| formula | system | theory | remark | defect formation enthalpy with the Fermi energy at midgap [eV] | equilibrium charge state for a mid-gap Fermi level [e] |
|---|---|---|---|---|---|
| tetragonal zirconium(IV) oxide | point defect Li(Zr), chemical potentials referenced to the elemental phases | r2SCAN with HSE06 band edges | not checked against measurements | 6.77 | -3 |